First-principles data

[r²SCAN+rVV10] ZnBeTe₂ (P4̄m2, #115): shear modulus μ = 32 GPa, Young's modulus of elasticity = 81 GPa